First-principles data

## VPt3S2Se6 in Pm, #6, nanosheet, 2-layer stack
HSE12s results
remark: doubtful
electron affinity χ: 5.15 eV

## TaIrO4 (001) in C2/m, #12, 12.7 Å thick
r²SCAN+D3(BJ)-ATM results
electron affinity χ: 3.77 eV

## MgPb2S3 in Immm, (001) surface, 12.2 Å film
r²SCAN+rVV10 results
electron affinity χ: 3.31 eV

## Cd3Zn3S4Se2 (100) in C2, #5, 6.0 Å thick
rev-vdW-DF2 results
electron affinity χ: 4.20 eV

## In2GaPSb2 (100) in I-4m2, #119, 8.7 Å thick
DFT (LDA) results
electron affinity χ: 4.09 eV

## HgPH3 in P21/m, #11, nanosheet, 3-layer stack
vdW-DF-cx results
electron affinity χ: 2.83 eV

## Hf5SSe9 in Cm, #8, nanosheet, 2-layer stack
HSEsol results
electron affinity χ: 4.97 eV

## LaBrI2 (110) in P21/m, #11, 11.6 Å thick
BLYP+D3(BJ) results
electron affinity χ: 3.85 eV

## InGa3Se4, Al substituting for Ga (site 3 of 3) in a sheet, 1 in 12
hybrid DFT (HSE06) results
remark: doubtful
electron affinity χ: 3.77 eV

## Gd2Te3 (100) in Pnma, #62, 17.9 Å thick
hybrid DFT (HSE06) results
electron affinity χ: 4.78 eV

## K3Cl2I (11-20) in P-3m1, #164, 9.2 Å thick
DFT (LDA) results
electron affinity χ: 2.06 eV

## orthorhombic CaTiO3 (001) in Pnma, #62, 5.3 Å thick
DFT-PBEsol results
electron affinity χ: 3.01 eV

## monoclinic ZrO2 in P21/c, (110) surface, 7.3 Å film
HISS results
electron affinity χ: 1.47 eV
experimental value: ZrO2 (phase not stated): electron affinity = 2.5 eV

## MgHg2Zn2Te5 (11-20) in R3m, #160, 8.9 Å thick
MS0 results
electron affinity χ: 3.89 eV

## Mg2ZnN2 (110) in I4/mmm, #139, 8.8 Å thick
DFT (LDA) results
remark: doubtful: the cell isn't fully relaxed
electron affinity χ: 3.61 eV

## LiMnF4 (010) in P21/c, #14, 7.0 Å thick
DFT (r2SCAN) results
electron affinity χ: 5.78 eV

## YTaN2O (001) in Pnma, #62, 11.0 Å thick
DFT-PBEsol results
electron affinity χ: 3.21 eV

## VMoNbS6, neutral sulfur vacancy (Vac_S) (next to 1 Nb and 2 V) in a sheet, 27-atom simulation cell
HISS results
remark: doubtful: the k-points may have missed a band edge, or a crossing of bands
electron affinity χ: 5.77 eV

## Sr2ZnPBi (010) in P21/m, #11, 6.7 Å thick
DFT (r2SCAN) results
electron affinity χ: 2.90 eV

## InGa3Se3S, nanosheet
hybrid DFT (HSE06) results
remark: doubtful
electron affinity χ: 3.80 eV

## B4NP2As (010) in Cm, #8, 6.1 Å thick
TM results
electron affinity χ: 4.44 eV

## La3NPBi (010) in P21/m, #11, 8.6 Å thick
DFT (r2SCAN) results
electron affinity χ: 2.23 eV

## Fr2TlRhF6 (110) in Fm-3m, #225, 9.8 Å thick
hybrid DFT (HSE06) results
electron affinity χ: 2.60 eV

## In2AlN3 (100) in I-4m2, #119, 5.1 Å thick
DFT (LDA) results
electron affinity χ: 4.89 eV

## BeZnTe2, film with its surfaces parallel to the (010) planes, ~8 Å thick ({11-20} of the parent hexagonal lattice), outermost Te replaced by Se
DFT-PBEsol results
electron affinity χ: 3.26 eV

## Sr2Ta2O7 (110) in C2/m, #12, 11.2 Å thick
hybrid DFT (HSE06) results
electron affinity χ: 1.58 eV

## LiCl (101) in P42/mnm, #136, 10.1 Å thick
SCAN+rVV10 results
electron affinity χ: 1.41 eV

## ZnInAsTe (11-20) in R3m, #160, 4.3 Å thick
DFT (r2SCAN) results
electron affinity χ: 3.45 eV

## FrAsSe3 in P21, (100) surface, 4.9 Å film
hybrid DFT (HSE06) results
electron affinity χ: 3.48 eV

## Cs2PdHgCl6 (100) in I4/mmm, #139, 7.4 Å thick
DFT-PBEsol results
electron affinity χ: 4.38 eV

## PbCO2Cl (110) in C2/m, #12, 12.4 Å thick
DFT (LDA) results
electron affinity χ: 3.86 eV

## Pb2STe in R3m, (11-20) surface, 6.4 Å film
hybrid DFT (HSE06) results
electron affinity χ: 3.27 eV